We ran GGA-PBEsol on K$_{3}$ScV$_{2}$O$_{8}$ [P-3m1, no. 164] and found that its net magnetization is 0.00 μB/atom. When AlOF [P-3] is calculated with HSE06+D3, the net magnetization is 0.00 μB/atom. When potassium orthomolybdate [Fd-3m, no. 227] is calculated with r2SCAN meta-GGA, the net magnetization is 0.00 μB/atom. We ran r2SCAN meta-GGA on FeW$_{4}$N$_{6}$ [P-3m1, no. 164] (remark: the magnetic order is undecided) and found that its net magnetization is 0.00 μB/atom. We ran r2SCAN meta-GGA on Hf$_{2}$Ni$_{21}$B$_{6}$ [Fm-3m, no. 225] and found that its net magnetization is 0.00 μB/atom. We ran r2SCAN+rVV10 on mercury indium selenide [Fd-3m, no. 227] and found that its net magnetization is 0.00 μB/atom. When B$_{4}$CN$_{4}$ [Fmm2, no. 42] is calculated with GGA-PBE, the net magnetization is 0.00 μB/atom. We ran r2SCAN+rVV10 on monoclinic FeNbO4 [P2/c] and found that its net magnetization is 0.00 μB/atom. When Cs3TlCl6 [F-43m] is calculated with r2SCAN meta-GGA, the net magnetization is 0.00 μB/atom. When VI$_{2}$Br [C2/m, no. 12] is calculated with r2SCAN+rVV10 (remark: the magnetic order is undecided), the net magnetization is 0.50 μB/atom. When K3V7O16 [Cm] is calculated with r2SCAN+U, the net magnetization is 0.23 μB/atom. When beryllium orthosilicate [Imma, no. 74] is calculated with r2SCAN meta-GGA, the net magnetization is 0.00 μB/atom. When Mn2TeO6 [Pmn21] is calculated with GGA-PBE, the net magnetization is 0.00 μB/atom. We ran r2SCAN meta-GGA on Mn6Be7 [R-3m] and found that its net magnetization is 0.00 μB/atom. When CsInGa$_{2}$ [Imm2, no. 44] is calculated with r2SCAN meta-GGA, the net magnetization is 0.00 μB/atom. We ran r2SCAN+U on Sr$_{2}$Ni(SeO$_{3}$)$_{3}$ [P-1, no. 2] and found that its net magnetization is 0.00 μB/atom. When BaCuO [I4/mmm, no. 139] is calculated with GGA-PBE, the net magnetization is 0.00 μB/atom. We ran r2SCAN+D4 on SbO$_{2}$H$_{5}$Cl$_{6}$ [C2/c, no. 15] and found that its net magnetization is 0.00 μB/atom. We ran r2SCAN meta-GGA on CeNbN$_{3}$ [P2$_{1}$/m, no. 11] and found that its net magnetization is 0.00 μB/atom. When HoScS3 [R32] is calculated with GGA-PBEsol (remark: 4f moments left out), the net magnetization is 0.00 μB/atom. We ran r2SCAN+D3 on GdSeI [Pmmn, no. 59] and found that its net magnetization is 0.00 μB/atom. We ran optB88-vdW on Tl$_{2}$BaTe$_{2}$ [R-3m, no. 166] and found that its net magnetization is 0.00 μB/atom. We ran r2SCAN meta-GGA on PtAuF6 [Cmcm] and found that its net magnetization is 0.00 μB/atom. We ran r2SCANh on LiHB$_{2}$O$_{4}$ [P1, no. 1] and found that its net magnetization is 0.00 μB/atom.